Relaxed structures from a DFT study of cleavage through a sheet of Ir on Mo sites in the (001) plane of MoSi2 (I4/mmm); C11b structure, 2.44 Ir per nm² or 1 per 4 primitive cells of the plane, neutral cell, cut between atomic planes 1.33 Å apart, with Si outermost on both sides

They can include metastable forms, forms that only their symmetry keeps from distorting, and reference structures, such as a clean host or a free molecule. Many lattices were held, and may come from another functional. Learned potentials proposed many of the starting structures, and made any amorphous part.

A slab (1 Ir, 11 Mo and 24 Si atoms), relaxed in r2SCAN with the first 12 atoms held:
36
Lattice="6.4041 0 0 0 6.4041 0 0 0 22.9" pbc="T T F"
Si 1.602 1.601 10.159
Si 4.804 1.601 10.159
Si 1.602 4.803 10.159
Si 4.804 4.803 10.159
Mo 0.001 0 11.446
Mo 3.203 0 11.446
Mo 0.001 3.202 11.446
Mo 3.203 3.202 11.446
Si 1.602 1.601 12.734
Si 4.804 1.601 12.734
Si 1.602 4.803 12.734
Si 4.804 4.803 12.734
Si 0 0.001 6.364
Si 3.205 0.001 6.364
Si 0 3.2 6.364
Si 3.205 3.2 6.364
Mo 1.602 1.601 7.57
Mo 4.804 1.601 7.573
Mo 1.602 4.803 7.572
Mo 4.804 4.803 7.57
Si 0.002 0 8.851
Si 3.203 0 8.851
Si 0.002 3.202 8.851
Si 3.203 3.202 8.851
Si 0.057 3.257 14.069
Si 3.148 3.257 14.069
Si 0.057 6.348 14.069
Si 3.148 6.348 14.069
Ir 4.804 1.601 15.112
Mo 1.602 1.601 15.346
Mo 4.804 4.803 15.346
Mo 1.602 4.803 15.38
Si 3.345 0.141 16.666
Si 6.264 0.141 16.666
Si 3.345 3.061 16.666
Si 6.264 3.061 16.666

A periodic cell of the crystal with a sheet of the guest (IrMo11Si24), relaxed in r2SCAN with its height free:
{"group": "C2/m", "cell": {"a": 9.057, "b": 9.057, "c": 11.929, "beta": 100.94}, "sites": [["Ir", "2d", 0, 0.5, 0.5], ["Mo", "2c", 0, 0, 0.5], ["Mo", "4f", 0.25, 0.25, 0.5], ["Mo", "4i", 0.1662, 0.5, 0.1674], ["Mo", "4i", 0.1675, 0, 0.1678], ["Mo", "8j", 0.083, 0.2506, 0.8324], ["Si", "4i", 0.0563, 0, 0.7252], ["Si", "4i", 0.0569, 0.5, 0.7269], ["Si", "4i", 0.1106, 0, 0.9435], ["Si", "4i", 0.1114, 0.5, 0.9445], ["Si", "4i", 0.2199, 0, 0.3891], ["Si", "4i", 0.2249, 0.5, 0.389], ["Si", "8j", 0.0276, 0.2475, 0.6109], ["Si", "8j", 0.1392, 0.2496, 0.0568], ["Si", "8j", 0.1945, 0.25, 0.2781]]}
